{"formula": "cinnabar-type cadmium(II) telluride", "case": "Cd-site W, 1 out of 12", "xc": "DFT (LDA)", "remark": "doubtful: the moment doesn't fit the electron count, so bands are partly filled on this k-mesh", "total magnetic moment per cell [μ_B]": 1.889, "largest local magnetic moment (spin contribution) [μ_B]": 1.113}